[r²SCAN shifted to the HSE06 gap] KHoSiS4 [P21]: principal refractive index at 589 nm (axis nearly normal to the ab plane) = 2.15, refractive index along the b axis at 589 nm = 2.20, refractive index at 589 nm for light polarized at 4° to a = 2.25
[r²SCAN+rVV10 shifted to the HSE06 gap] Cs2Tl3InBr6 [C2/m]: n at 589 nm along the indicatrix axis 23° from the crystallographic c axis = 2.09, refractive index at 589 nm for light polarized at 35° to a = 2.10, refractive index along the b axis at 589 nm = 2.10
[r²SCAN+rVV10 shifted to the HSE06 gap] GeS2 [Ibam]: refractive index n along [100] at λ = 589 nm = 2.19, refractive index along the b axis at 589 nm = 2.17, refractive index nc at 589 nm = 2.47 [experimental value: GeS2 (amorphous): refractive index 2.2 (at 589 nm)]
[r²SCAN+rVV10 shifted to the HSE06 gap] SrGa2I6 [R3]: ordinary-ray index of refraction at a wavelength of 589 nm = 2.18, refractive index nc at 589 nm = 2.15
[r²SCAN+rVV10 shifted to the HSE06 gap] La3AuSiSe7 [P63]: ordinary-ray index of refraction at a wavelength of 589 nm = 3.09, refractive index nc at 589 nm = 2.97
[r²SCAN shifted to the HSE06 gap] Li2PrNpO2Se2 [P4mm]: ordinary-ray index of refraction at a wavelength of 589 nm = 2.43, refractive index nc at 589 nm = 2.44
[r²SCAN shifted to the HSE06 gap] BiAuO2 [P21/m]: refractive index at 589 nm for light polarized at 11° to a = 2.57, refractive index along the b axis at 589 nm = 2.85, n at 589 nm along the indicatrix axis 15° from the crystallographic c axis = 2.92
[r²SCAN shifted to the HSE06 gap] NaLi2TiF8 [P2/m]: n at 589 nm along the indicatrix axis 39° from the crystallographic c axis = 1.46, refractive index along the b axis at 589 nm = 1.48, refractive index at 589 nm for light polarized at 39° to a = 1.62
[r²SCAN+rVV10 shifted to the HSE06 gap] C4H16Cl2N2O10 [P21/c]: refractive index along the b axis at 589 nm = 1.57, refractive index at 589 nm normal to the ab plane = 1.57, refractive index n along [100] at λ = 589 nm = 1.58
[r²SCAN shifted to the HSE06 gap] Hf3N4 [Pnma]: refractive index n along [100] at λ = 589 nm = 2.96, refractive index along the b axis at 589 nm = 3.10, refractive index nc at 589 nm = 3.14
[r²SCAN+rVV10 shifted to the HSE06 gap] CsRbTlSb [Imm2]: refractive index n along [100] at λ = 589 nm = 3.54, refractive index along the b axis at 589 nm = 2.05, refractive index nc at 589 nm = 2.42
[r²SCAN shifted to the HSE06 gap] RbNi2S3 [R-3m]: ordinary-ray index of refraction at a wavelength of 589 nm = 3.29, refractive index nc at 589 nm = 2.49
[r²SCAN+rVV10 shifted to the HSE06 gap] Cs5AgPoO2 [P4/mmm]: ordinary-ray index of refraction at a wavelength of 589 nm = 2.00, refractive index nc at 589 nm = 2.11
[r²SCAN+rVV10 shifted to the HSE06 gap] Mg2Ga2Se3S2 [P-3m1]: ordinary-ray index of refraction at a wavelength of 589 nm = 2.57, refractive index nc at 589 nm = 2.65
[r²SCAN shifted to the HSE06 gap] BaIn2ZrF8 [P2/m]: n at 589 nm along the indicatrix axis 15° from the crystallographic c axis = 1.73, refractive index along the b axis at 589 nm = 1.83, refractive index at 589 nm for light polarized at 18° to a = 1.86
[r²SCAN shifted to the HSE06 gap] AgBePO4 [I-4]: ordinary-ray index of refraction at a wavelength of 589 nm = 1.69, refractive index nc at 589 nm = 1.68
[r²SCAN+U+rVV10 shifted to the HSE06 gap] Ni(NH3)2Cl2 [C2/m]: refractive index at 589 nm for light polarized at 8° to a = 1.70, refractive index along the b axis at 589 nm = 1.77, principal refractive index at 589 nm (axis nearly normal to the ab plane) = 1.79
[r²SCAN+U shifted to the HSE06 gap] Cr3(PO4)2 [P21/c]: n at 589 nm along the indicatrix axis 20° from the crystallographic c axis = 1.73, refractive index at 589 nm for light polarized at 17° to a = 1.77, refractive index along the b axis at 589 nm = 1.78
[r²SCAN shifted to the HSE06 gap] trigonal Na4Ti5O12: ordinary-ray index of refraction at a wavelength of 589 nm = 2.22, refractive index nc at 589 nm = 2.15
[r²SCAN shifted to the HSE06 gap] EuGdV2O8 [I-4m2]: ordinary-ray index of refraction at a wavelength of 589 nm = 1.94, refractive index nc at 589 nm = 2.08
[r²SCAN+rVV10 shifted to the HSE06 gap] KTlS4 [P1]: index of refraction at 589 nm approximately perpendicular to the bc-plane = 2.32, refractive index at 589 nm for light polarized at 28° to b = 2.67, n at 589 nm along the indicatrix axis 32° from the crystallographic c axis = 3.07
[r²SCAN+rVV10 shifted to the HSE06 gap] CrPSe3S [C2/m]: refractive index nc at 589 nm = 2.94, refractive index along a* (λ = 589 nm) = 3.84, refractive index along the b axis at 589 nm = 4.12
[r²SCAN+rVV10 shifted to the HSE06 gap] Mg2CdCl6 [C2/m]: refractive index at 589 nm for light polarized at 37° to a = 1.75, refractive index along the b axis at 589 nm = 1.78, n at 589 nm along the indicatrix axis 48° from the crystallographic c axis = 1.79
[r²SCAN+U shifted to the HSE06 gap] Li2Ni3GaO8 [C2/m]: refractive index at 589 nm for light polarized at 21° to a = 2.55, n at 589 nm along the indicatrix axis 55° from the crystallographic c axis = 2.75, refractive index along the b axis at 589 nm = 2.79
[r²SCAN+U+rVV10 shifted to the HSE06 gap] Cs3KMn2Br8 [P-3m1]: ordinary-ray index of refraction at a wavelength of 589 nm = 1.70, refractive index nc at 589 nm = 1.74
[r²SCAN shifted to the HSE06 gap] Cu3(OH)2F4 [P21/c]: refractive index along the b axis at 589 nm = 1.64, index of refraction at 589 nm approximately perpendicular to the bc-plane = 1.68, n at 589 nm along the indicatrix axis 4° from the crystallographic c axis = 1.71
[r²SCAN+rVV10 shifted to the HSE06 gap] CsRbMoS4 [P21/m]: n at 589 nm along the indicatrix axis 3° from the crystallographic c axis = 2.46, index of refraction at 589 nm approximately perpendicular to the bc-plane = 2.54, refractive index along the b axis at 589 nm = 2.56
[r²SCAN+U shifted to the HSE06 gap] Na2Ba6Mn2Ru2O17 [P63/mmc]: ordinary-ray index of refraction at a wavelength of 589 nm = 2.14, refractive index nc at 589 nm = 2.27
[r²SCAN+U shifted to the HSE06 gap] Co2PaUO8 [I-4m2]: ordinary-ray index of refraction at a wavelength of 589 nm = 2.59, refractive index nc at 589 nm = 2.42
[r²SCAN+rVV10 shifted to the HSE06 gap] Rb5AuI4 [I4/mmm]: ordinary-ray index of refraction at a wavelength of 589 nm = 1.86, refractive index nc at 589 nm = 1.84
[r²SCAN+rVV10 shifted to the HSE06 gap] Sr2Sb2S5 [Ima2]: refractive index n along [100] at λ = 589 nm = 3.44, refractive index along the b axis at 589 nm = 3.16, refractive index nc at 589 nm = 3.64
[r²SCAN+rVV10 shifted to the HSE06 gap] RbAgLaBr5 [C2/c]: n at 589 nm along the indicatrix axis 30° from the crystallographic c axis = 1.84, refractive index at 589 nm for light polarized at 48° to a = 1.87, refractive index along the b axis at 589 nm = 1.88